{"formula": "cubic CsAsN2", "sg": "#227", "xc": "DFT-LDA", "VRH Poisson's ratio": 0.258, "aggregate compressional wave velocity VP [km/s]": 6.215, "shear sound speed (polycrystalline) [km/s]": 3.550, "θD from elastic constants [K]": 461.3}